Formula	Space group	Case	Theory	Remark	Enthalpy of formation [eV atom⁻¹]
Co6GeSi5	Pmm2	-	DFT (PBEsol)	-	-0.5
GaLu3O6	R3	-	DFT (PBEsol)	doubtful	-3.3
Ga3Al4P7	R3m	R3m chemical order, 29% hetero-pairs	r2SCAN meta-GGA	-	-0.7
SnRuN2	R3m	-	rev-vdW-DF2	-	0.4
Ca3SnS	Pm-3m	-	DFT (PBE)	-	-1.1
Li2Cr3TeO8	R-3m	-	revTPSS	doubtful: it includes the strain energy of another functional's geometry	-1.8
Ag2In2Si	Cm	-	DFT (PBEsol)	-	0.2
Ba5CoCr4O14	P-3m1	-	PBE+U	-	-2.5
GaSb3Te6	Cm	-	DFT-LDA	doubtful: it includes the strain energy of another functional's geometry	-0.1
RhCo	P3m1	-	SevenNet-l3i5 (machine-learned potential)	-	0.1
Ti2TaCo3	Cm	-	WC	doubtful: it includes the strain energy of another functional's geometry	-0.2
SnGeBi2Te5	R3m	-	DFT-LDA	-	-0.2
Co3Au3Sn2	R3m	-	DFT-LDA	-	0.1
Fe4CoGeC2	I4/mcm	-	DFT (PBE)	-	0.2
AgCuIn4	I422	-	DFT (PBE)	doubtful: it includes the strain energy of another functional's geometry	0.0
NiAgCu2	P4/mmm	-	DFT-LDA	-	0.2
α-CsSb	P212121	-	DFT-LDA	-	-0.5
MnFePt3Ni3	P4mm	-	SevenNet-l3i5 (machine-learned potential)	-	-0.1
VWMoS6	-	sheet	optB86b-vdW	doubtful: it includes the strain energy of another functional's geometry	-0.9
RbAgF3	Pm-3m	relaxed from I4/mcm	PBE+D3(BJ)	doubtful: it includes the strain energy of another functional's geometry	-1.9
Mg2ZnSSe2	I-4m2	-	DFT (PBE)	-	-1.1
Sr4AuInN2	Amm2	-	SevenNet-l3i5 (machine-learned potential)	-	-0.6
Pb2ZrSnO6	P4/mmm	-	DFT (PBE)	doubtful: it includes the strain energy of another functional's geometry	-1.9
InBSb2	P3m1	-	DFT-LDA	-	0.4